Calculated properties

TaOBr2I (C2/m) was studied in r2SCAN+D3(BJ), where its cell parameter a equals 13.73 Å, its unit-cell parameter b equals 3.837 Å, its c equals 11.84 Å, its D_calc equals 5.775 g/cm³, its average nearest-neighbor distance ⟨dNN⟩ equals 2.325 Å and its lattice parameter β (conventional cell) equals 116.8 degrees. The (001) surface of Ca2BiF (P21/c) (6.9 Å film) was studied in DFT (r2SCAN), where its electron affinity χ equals 2.2 eV. Within TPSS, Ga5InPAs5 (Cm) is found to have an orientationally averaged effective hole mass (harmonic average) of 0.098 m0. Within DFT (r2SCAN), Y3SnTe2 (C2/c) is found to have a near-Fermi-level density of states (DOS, window half-width ≈ 0.4 eV) of 0.315 states/eV per atom. The (110) surface of Zr4Al (I4/m) (14.9 Å film) was studied in hybrid DFT (HSE06), where its theoretical bandgap energy equals 0.0 eV. Within rVV10, a 2D form of ordered Mg0.5Zn0.5Sn2O3 (Cm) (1 layer) is found to have an electron band mass of 0.95 m0. intermetallic NiPdTi2 (Pm) was studied in RPA@r2SCAN (remark: doubtful: it includes the strain energy of another functional's geometry), where its ΔH_mix relative to NiTi (P21/m) and PdTi (P21/m) equals 34.17 meV per atom. Within hybrid DFT (HSE06), Zn substituting for Al (site 2 of 2) in InAlSb2 (R3m) (1 in 8) is found to have a theoretical largest gap near EF of 0.992 eV and a theoretical HOMO-LUMO gap of 0.000 eV. Within DFT-PBEsol, the (010) surface plane of intermetallic Fe3Ni (Immm) (9.8 Å film) is found to have a theoretical bandgap energy of 0.0 eV. Within PBEsol+D3(BJ), Bi3Sr8SbO2 (Amm2) is found to have an electron band mass of 0.10 m0. Within hybrid DFT (HSE06), the (110) surface plane of intermetallic Ta8Ru (I4/mmm) (13.8 Å film) is found to have an E_vac − EF of 5.0 eV. Ba2SrInGaSn2 (P1) was studied in MACE-MPA-0 (machine-learned potential), where its speed of sound (shear waves, polycrystal) equals 1.707 km/s and its Debye temperature derived from elastic moduli equals 171.9 K. The (10-10) surface plane of intermetallic CeAgPb (P6_3mc) (4.2 Å film) was studied in DFT-PBEsol, where its E_vac − EF equals 4.1 eV. Within hybrid DFT (HSE06), Ge-site Si (Si_{Ge}) in NpRh2Ge2 (neptunium rhodium germanide) (I4/mmm) (25% Si) is found to have a near-Fermi-level density of states (DOS, window half-width ≈ 0.4 eV) of 0.328 states/eV per atom, a spin polarization near the Fermi level of 5.26 %, a total spin magnetic moment of the cell of 8.62 μB and a highest spin moment of any atom of 3.854 μB. Within r2SCAN+D4, neutral interstitial H (H_{i}) in HgCd5SSe5 (R3) (24-atom cell, from the pure elements) (remark: doubtful: it includes the strain energy of another functional's geometry) is found to have an E_f of 1.6 eV. The (001) surface plane of namansilite (MnNaSi2O6) (10.4 Å film) was studied in r2SCAN+rVV10, where its theoretical bandgap energy equals 0.0 eV. The (110) surface of SrPtIn4 (Cmcm) (4.4 Å film) was studied in DFT-PBEsol, where its surface energy per unit area equals 0.9 J/m^2. Within SevenNet-l3i5 (machine-learned potential), intermetallic La10Co2InSn (I4/mmm) is found to have a volume of 30 Å³ per atom. N-site S (S_{N}) (next to 5 Hf and 1 Ti) in Hf2TiN2 (hafnium titanium nitride) (C2/m) (1 in 12) was studied in DFT (r2SCAN), where its near-Fermi-level density of states (DOS, window half-width ≈ 0.4 eV) equals 0.403 states/eV per atom. Within MACE-MPA-0 (machine-learned potential), Mg2La2Sb2O (I4/mmm) is found to have a volume of 24 Å³ per atom. Within vdW-DF-C09, Cu-site Mg (Mg_{Cu}) in L12 Cu3Au (Pm-3m) (16.7% Mg) is found to have a near-Fermi-level density of states (DOS, window half-width ≈ 0.4 eV) of 0.293 states/eV per atom. Si substituting for Ga (6-fold site) in Ca3Cu2Ga9 (Immm) (11.1% Si) was studied in TM, where its near-Fermi-level density of states (DOS, window half-width ≈ 0.4 eV) equals 0.314 states/eV per atom. V substituting for Mn in MnGaGe (P4/nmm) (1 in 8) was studied in PET-OMat-S (machine-learned potential), where its energy of substitution equals 0.0 eV. Sc-site Mg (Mg_{Sc}) in intermetallic Sc2Ni3Zn (P6_3/mmc) (1 in 12) was studied in DFT (r2SCAN), where its near-Fermi-level density of states (DOS, window half-width ≈ 0.4 eV) equals 0.580 states/eV per atom. Within DFT (r2SCAN), intermetallic Li4Cd4TiAg (P4/m) is found to have a formation energy from the elements of 0.0 eV/atom. Within WC, Mo-site Hf (Hf_{Mo}) (site 2 of 2) in beta′-molybdenum trioxide (1 in 8) is found to have a total spin magnetic moment of the cell of 2 μB and a highest spin moment of any atom of 0.642 μB. The (001) surface of SrMg2Ag (Cmcm) (16.9 Å film) was studied in hybrid DFT (HSE06), where its near-Fermi-level density of states (DOS, window half-width ≈ 0.2 eV) equals 0.416 states/eV per atom. Within DFT (LDA), the (110) surface plane of intermetallic MgZrPdCu (F-43m) (9.1 Å film) (remark: doubtful: it includes the strain energy of another functional's geometry) is found to have a surface energy per unit area of 1.6 J/m^2. Within PET-OMat-S (machine-learned potential), the (110) surface of BaPdCuGa2 (P4/nmm) (10.9 Å film) is found to have a surface energy per unit area of 0.7 J/m^2. Within HSEsol, the (11-20) surface of HfTe (P-6m2) (7.4 Å film) (remark: doubtful: the gap is so narrow that the bands may be crossed or inverted) is found to have a theoretical bandgap energy of 0.1 eV. Se-site Bi (Bi_{Se}) in AgSe2NbO7 (Cmcm) (1 in 8) was studied in r2SCAN+rVV10, where its total spin magnetic moment of the cell equals 1 μB and its highest spin moment of any atom equals 0.244 μB. A neutral Zn vacancy (V_{Zn}) (site 8 of 8) in ordered ZnS0.125Se0.875 (P3m1) (48-atom cell, from the pure elements) was studied in hybrid DFT (HSE06) (remark: doubtful: it includes the strain energy of another functional's geometry), where its E_f equals 5.0 eV.